Computed values

Calculations on GaS multilayer (N = 4) with stacking sequence (AbbA)(BaaB)(AbbA)(BaaB) (stacking notation starts at the bottom, capitals mark anions) with r2SCAN+rVV10 (remark: not checked against measurements) yield a share of the conduction band minimum on layer 1 from the bottom of 12 %, a share of the conduction band minimum on layer 2 from the bottom of 38 %, a share of the conduction band minimum on layer 3 from the bottom of 38 % and a share of the conduction band minimum on layer 4 from the bottom of 12 %.
With DFT (r2SCAN), we obtain for an H atom (neighbours In at 1.78 Å (which has 4 O), In at 1.96 Å (5 O); nearest O at 2.29 and 2.45 Å) at interstitial H (charge -1; as H on metal; nearest metals In at 1.8 Å, In at 2.0 Å, Ga at 2.8 Å, Ga at 2.8 Å and In at 3.2 Å) in amorphous In-Ga-O with In:Ga = 1:5 (remark: such values missed their lab check, which had only other elements; a learned potential made the glass; usually not the lowest form at this charge; includes a lasting rearrangement of the glass) a quadrupole coupling C_Q of ²H of 0.059 MHz and a field-gradient asymmetry η of 0.27.
With DFT-PBEsol, we obtain for NiAl (CsCl-type) Σ9[11̄0](221) STGB with Mn on Al sites (GB solute coverage = 4.06 atoms nm⁻²) (remark: a lower structure may exist) a magnetic moment of the Mn solute of 3.15 μB.
With LAK on r2SCAN geometries, we obtain for an O atom (bonded to 2 Ga and 1 Zn; 3.31 Å from the defect) at two interstitial H from a split H2 (charge 0; as one H on metal and a hydroxyl; the metals nearest to either H are Zn at 1.7 Å, Zn at 1.7 Å, Zn at 2.3 Å, Ga at 2.4 Å and Ga at 2.6 Å) in low-density amorphous InGaZnO₄ (5.53 g/cm³) (remark: such values missed their lab check; a learned potential made the glass) a quadrupole coupling C_Q of ¹⁷O of 5.24 MHz.
With ωB97M-V/C-PCM//B3LYP-D4, we obtain for the NH₃-assisted aqueous hydrolysis of the Si-Si bond of Si(OH)₂-Si on a cage edge, in a ten-atom silicon cluster model capped with H mimicking a (100) face (3 extra explicit H2O, [etchant] = 1 M, associative pathway) (remark: this method missed its lab check; the change with temperature is unreliable) a log10 of the Eyring rate per bond in s⁻¹ (80 °C, 1 mol/L of etchant) of 3.1.
Calculations on the dissociation of adsorbed CH₃OH into adsorbed CH₃O and H on C₆H₆-precovered Mo(321) (1.2 C₆H₆ per nm²) (slab cell with a surface area of 1.67 nm²) with RPBE//rev-vdW-DF2 (remark: the clean surface's cell may differ in width) yield an energy of the transition state less that on the clean surface, both relative to the gas of 0.14 eV.
With r2SCAN molecular dynamics, we obtain for one impact of a neutral 35 eV Ar atom on (111) face of copper, initially clean, with 9.1 Cl per nm² added (θ = 0° from the surface normal, impact parameter b = 0.84 Å (Cl, height 1.6 Å) and 0.17 Å (Cu, depth 0.4 Å), T_slab = 0 K, depth = 0 at the topmost host atom, negative above) (remark: one trajectory, not a mean) a gain in potential energy (at 38.1 fs) of 13.71 eV, a gain in potential energy (at 56.4 fs) of 12.51 eV, a gain in potential energy (at 94.1 fs) of 17.26 eV, a gain in potential energy (at 138 fs) of 17.48 eV, a gain in potential energy (at 166.2 fs) of 15.03 eV and a gain in potential energy (at 207.9 fs) of 11.40 eV.
Calculations on amorphous In-Sn-O (In:Sn = 1:1) with DFT (r2SCAN) (remark: a learned potential made the glass; this method missed its lab check) yield a density of 6.70 g/cm³.
With hybrid DFT (HSE06), we obtain for Re_Si in α-trisilicon tetranitride (space group P31c, trigonal) (Wyckoff position 6c, coordinated by 4 N at an average distance of 1.74 Å) (remark: spin-orbit coupling matters here, and is left out; less sure for a partly filled d or f shell; a charge may not be stable; an unsure finite-size correction; the carriers may be the host's own; the host's gap may be too narrow) a transition level below conduction band (-4/-5) of 0.04 eV.
With PBEsol ΔSCF on r2SCAN+rVV10 geometries, we obtain for a surface Hf atom (bonded to 6 O, and to Br of the adsorbate; 1.3 Å below the adsorbate-free surface's top heavy atom; one of 2 alike) beside reacted Br2 (split into Br (on Hf) and Br (on O)) on bare, unpassivated (1̄11) surface of the monoclinic polymorph of HfO₂ (adsorbate coverage of 0.76 per nm²) (remark: its lab check passed, but had no case like this; its calibration, in a metal, may not carry over; other products may be lower; less sure for a transition metal in a compound) a core-level Hf 4f7/2 binding energy (from the vacuum level of the adsorbate-free surface, calibrated to one measured line) of 21.33 eV.
With HSE06 ΔSCF on r2SCAN+rVV10 geometries, we obtain for an O atom (in C9H22O4V; bonded to H and V; accepting 2 H bonds from O, donating an H bond to O) of the adsorbed product of the step O-H* + VO(OiPr)3 → O-V(OH)(OiPr)3* on α-cristobalite SiO₂ (101) with silanol number α_OH = 4.9 nm⁻² (single silanols) (adsorbate coverage of 0.61 per nm²) (remark: not checked against measurements; the product may have lower forms) a core-level O 1s binding-energy shift (relative to O bonded to V in gaseous VO(OiPr)3) of 0.61 eV.
With r2SCAN+rVV10//rev-vdW-DF2, we obtain for the elementary step RuCl₄* → RuCl₃* + Cl* on RuAl(100) (Al termination) with C₂H₅ pre-adsorbed at 4.7 per nm² (slab cell with a surface area of 1.07 nm²) (remark: the same calculation in rev-vdW-DF2 missed its lab check on clean surfaces' barriers; the layer rearranges into a higher form than its reference, and a lower one may exist; the barrier may be too high, as the path starts above the reactants' lowest state; may be bound too weakly, as this method favours another spin) an activation barrier from the adsorbed reactant of 0.75 eV.